Calculated properties

Q: What does r²SCAN give for Ta7C in No. 12?
A: The cell volume per atom is 16.6 A^3/atom.

Q: What does r2SCAN+rVV10 give for InTaS4 in P1?
A: The net magnetization is 0.00 Bohr magnetons per atom.

Q: What does r²SCAN give for the NbV5C3(021) surface in No. 12?
A: The E_surf is 2.96 J/m^2.

Q: What does r²SCAN give for Ag2PdAl in No. 129?
A: The net magnetization is 0.00 Bohr magnetons per atom.

Q: What does HSE give for bismuth ferrite in No. 148?
A: The net magnetization is 0.00 Bohr magnetons per atom.
Measurements on BiFeO3 (perovskite) find a saturation moment per atom of 0.01 μB (in a saturating field, 5 K, weak ferromagnetism of canted antiferromagnet, epitaxial film, SQUID magnetometry).

Q: What does r²SCAN give for Cu2ZrO4 in P-1?
A: The computed lowest direct bandgap is 0.99 eV.

Q: What does r²SCAN give for the Fe5Co2(0001) surface in No. 166?
A: The E_surf is 2.84 J/m^2.

Task: estimate the r²SCAN result for FeRhAl2 in No. 123.
Answer: G 99 GPa and Young's modulus E 248 GPa

Task: estimate the r2SCAN+U result for Tb2Ru2O7 in Fd-3m.
Answer: formation enthalpy -2.47 eV/atom

Task: estimate the r²SCAN result for HfOH2 in No. 59.
Answer: net magnetization 0.00 Bohr magnetons per atom

Q: What does r²SCAN give for niobium dioxide in No. 14 (no spin)?
A: The formation enthalpy is -2.78 eV/atom.
Experimentally, NbO2 (I41/a) has a formation enthalpy of -190 kcal/mol (298 K).

Q: What does DD-RSH-CAM with spin-orbit coupling give for orthorhombic niobium oxyphosphate?
A: The computed energy band gap is 5.43 eV.

Task: estimate the r²SCAN result for La3Zr5Ta2 in No. 6 (remark: the magnetic order is undecided).
Answer: net magnetization 0.00 Bohr magnetons per atom

Q: What does r2SCAN+U+rVV10 give for Ca3Cu8O11 in No. 40?
A: The G is 56 GPa and the Young's modulus E is 148 GPa.

Q: What does diffusion Monte Carlo on cohesion (with LDA's fixed nodes) give for beryllium sulfate in No. 82?
A: The diffusion Monte Carlo cohesive energy is 4.87 eV/atom.

Task: estimate the r²SCAN result for the (110) surface of Ag2NiF4 in Pbam.
Answer: E_surf 0.61 J/m^2

Q: What does r2SCAN+rVV10 give for Sn2VO3(BO3) in P21?
A: The cell volume per atom is 12.9 A^3/atom.

Q: What does r2SCAN+U give for FeRhO3 in No. 160?
A: The computed energy band gap is 0.87 eV.

Task: estimate the r²SCAN result for Mg5TiO6 in No. 157 (no spin).
Answer: formation enthalpy -2.89 eV/atom

Task: estimate the r²SCAN result for PdBi2 in No. 139.
Answer: G 13 GPa and Young's modulus E 37 GPa

Q: What does r2SCAN+U give for DyNiPtO4 in No. 2?
A: The formation enthalpy is -1.91 eV/atom.

Q: What does r2SCAN+U give for CoInO3 in No. 186?
A: The net magnetization is 0.00 Bohr magnetons per atom.

Task: estimate the r²SCAN result for Ba2CuZrN3 in No. 99.
Answer: formation enthalpy -1.04 eV/atom

Q: What does r2SCAN+U give for ScGaTiO5 in No. 14?
A: The formation enthalpy is -3.11 eV/atom.